clean TiN(100), C atom (in C4H10AlO; bonded to H, O and 2 C) of the adsorbed product of the step AlMe2(OiPr) → AlMe(OiPr)* + Me*, areal coverage of 0.86 per square nanometer
functional: r2SCAN+rVV10
remark: the program warned about the relaxation's electronic state; the product may have lower forms
d_C-H: 1.10 Å
d_C-O: 1.42 Å
d_C-C: 1.52 Å
z − z(top heavy atom of the adsorbate-free surface): 3.0 Å

gaseous Cu(OAc), name: (acetato)copper
functional: G0W0@ωB97X-D3(BJ)//ωB97X-D3(BJ)
remark: not checked against measurements
binding energy of occupied level 7, counted from the highest, with levels of like energy grouped: 11.3 eV
binding energy of occupied level 8, counted from the highest, with levels of like energy grouped: 13.4 eV
binding energy of occupied level 9, counted from the highest, with levels of like energy grouped: 14.0 eV
binding energy of occupied level 10, counted from the highest, with levels of like energy grouped: 15.4 eV
binding energy of occupied level 11, counted from the highest, with levels of like energy grouped: 15.6 eV
binding energy of occupied level 12, counted from the highest, with levels of like energy grouped: 17.7 eV

clean GaAs(110), W atom (in F5W; bonded to 5 F, and to As of the surface) of the adsorbed product of the step WF6 → WF5* + F*, areal coverage of 0.74 per square nanometer
functional: PBEsol ΔSCF on r2SCAN+rVV10 geometries
remark: its lab check passed, but had no case like this; its calibration, in a metal, may not carry over; the product may have lower forms; less sure, as electrons probably drifted into a level that the hole pulls down; less sure for a transition metal in a compound
EB(W 4f7/2) (adsorbate-free surface E_vac = 0, calibrated to one experimental line): 39.72 eV

wurtzite GaN, Li incorporated on the Ga sublattice paired with Al incorporated on the Ga sublattice (Li_Ga–Al_Ga), charge -1, spin 1/2, about C1 symmetry, nucleus: Ga with 4 N at 1.93 to 1.96 Å, 1.94 Å from the atom with the most spin, the higher in isotropic coupling's size of 2 such
functional: PBEsol on HSE06 geometries
⁶⁹Ga quadrupole coupling constant: 13.8 MHz
atomic spin population (Voronoi partitioning): -0.002 electrons

non-crystalline In–Ga–Zn oxide with [In]:[Ga]:[Zn] = 1:4:1, Ga atom (bonded to 4 O; 2.47 Å from the defect) at interstitial H (charge -1; as H on metal; nearest metals Ga at 1.6 Å, Ga at 1.6 Å, Ga at 2.5 Å, Ga at 3.1 Å and Ga at 3.3 Å)
functional: LAK on r2SCAN geometries
remark: such values missed their lab check; a learned potential made the glass; usually not the lowest form at this charge; includes a lasting rearrangement of the glass
⁷¹Ga C_Q: -14.8 MHz

amorphous In-Zn oxide (In:Zn = 1:2), O atom (bonded to 1 In and 3 Zn; 2.91 Å from the defect) at an O vacancy holding one H (charge +1; as H on metal; the missing O was bonded to 4 Zn; nearest metals Zn at 1.8 Å, Zn at 1.8 Å, Zn at 2.0 Å, Zn at 2.4 Å and Zn at 3.1 Å)
functional: DFT-r2SCAN
remark: such values missed their lab check; a learned potential made the glass
NQCC C_Q for ¹⁷O: -2.64 MHz
quadrupole asymmetry parameter η: 0.58

Cl on O's site in amorphous In-Ga-Zn oxide (In:Ga:Zn = 2:1:2)
functional: DD-PBE0
remark: a learned potential made the glass; not checked against measurements; a lower hop is often missed; one hop doesn't show how mobile it is; the sites that gave a value needn't be typical
σ over sites of the minimum single-hop migration barrier, Cl at q = +1: 0.55 eV

interstitial Zn near the interface of amorphous SiO2 on amorphous InGaZnO4 (model 2), within amorphous SiO2, 0.7 Å off interface 1, attached to 4 O in charge state q = +2, to 4 O in charge state q = 0
functional: HISS
remark: one site in one model; includes a wider rearrangement of the stack; the same calculation in HSE06 missed its lab check
(+2/0) charge transition level above the VBM of amorphous InGaZnO4: 3.28 eV

SiO2 [P4_12_12], α-cristobalite structure, tension along [001] under uniaxial stress
functional: DFT-r2SCAN
remark: not checked against measurements; in r2SCAN an instability sets in before the peak; the crystal gives way abruptly
nominal tensile strain at the stress maximum: 51.2 %

aqueous cleavage of the Sn-O bond of Sn(CH3)(OH)2-OSn(OH)2CH3 (a cluster model of a tin-oxo resist) by water, pure-water hydrolysis, 3 explicit water molecules added
functional: r2SCAN-D4/SMD//B3LYP-D4
remark: this method missed its lab check; includes the metal's uptake of water; the metal may hold too few waters; forms with a further bridge, which can be much lower, were left out
ΔG of the reactant complex vs. separated reactants (25 °C): -24.4 kJ/mol
Gibbs free energy of activation for Sn–O bond cleavage at 25 °C relative to the separated reactants: -7.0 kJ/mol
Gibbs free energy change from the separated reactants to the product complex at 25 °C: -15.5 kJ/mol

hydroxylated monoclinic HfO2(-111), with 2.3 terminal OH and 2.3 bridging OH per nm², I atom (in I3Si; bonded to Si; one of 2 alike) of reacted SiI4 (split into I3Si (on Hf and O) and I (on Hf)), coverage 0.76 per nm²
functional: HSE06 ΔSCF on r2SCAN+rVV10 geometries
remark: its lab check passed, but had no case like this; other products may be lower
EB(I 3d5/2) (adsorbate-free surface E_vac = 0, calibrated to one experimental line): 625.60 eV

dimethylaminosilane (DMAS) adsorbed on a bare Ru(10-10) slab, coverage 1.09 per nm², reacted: split into SiC2H6N (on Ru) and 3 × H (on Ru), 3 Si-H bonds opened
functional: r2SCAN+rVV10
remark: this method missed its lab check
reactive adsorption energy E_ads vs. gas-phase adsorbate (more negative = stronger binding): -4.75 eV

adsorbate-free Ir(111), band of the Ir-H stretch of IrH bonded to 9 Ir (one mode per cell) at the reacting site after the step Pt(MeCp)Me3 → C9H15Pt* + H* (Pt(MeCp)Me3 dissociates at a C-H bond of the ring's methyl), cell covering 1.0 square nanometres
functional: rev-vdW-DF2
remark: the product may have lower forms
mean bond length ⟨r⟩ of the stretching bonds: 1.609 Å

reaction MoCl4* + Si* → MoCl3* + SiCl* on Mo/Si-terminated tetragonal MoSi2(110)
functional: r2SCAN+rVV10//rev-vdW-DF2
remark: this method puts whole depositions too far uphill
reaction energy relative to isolated adsorbed species, without coadsorbate interactions: 0.67 eV

rutile GeO2 [P42/mnm], Au migration by the interstitial mechanism, path: the lowest for long-range travel along one line, charge +1
functional: DFT-r2SCAN
remark: not checked against measurements
lowest principal value of the elastic dipole difference, saddle point minus orientation-averaged ground state (positive = expansive): -11.4 eV
ΔP2 (ΔP1 ≤ ΔP2 ≤ ΔP3), principal values of the saddle-point elastic dipole minus the orientation-averaged ground-state dipole, positive = expansive: -3.2 eV
max. principal value of the migration dipole tensor, transition state minus orientational average of the ground state (> 0 for expansion): 1.8 eV

6-atom Re cluster on bare W-terminated WC(0001), most stable three-dimensional or standing geometry
functional: r2SCAN+rVV10
closest Re···Re contact within the cluster: 2.40 Å
minimum distance to surface W atoms: 2.49 Å
net atomic charge summed over the cluster, Bader method: -1.50 e
net spin magnetization of the cluster by Hirshfeld partitioning: 0.9 Bohr magnetons
cluster adhesion energy referenced to the unrelaxed gas-phase cluster in its supported shape (positive means bound): 20.46 eV